Calculated properties

Al3GaPd2Sc3 [P-6] by MS-PBEl (remark: doubtful: it includes the strain energy of another functional's geometry) -> energy of mixing from Sc3Pd2Ga4 and Sc3Pd2Al4 in the P-6 structure -43.28 meV/atom
Al2Ga2Pd2Sc3 [Pm] by HSE (remark: doubtful: the cell and its end members may not have kept one structure) -> energy of mixing from Sc3Pd2Ga4 and Sc3Pd2Al4 in the P-6 structure -19.98 meV/atom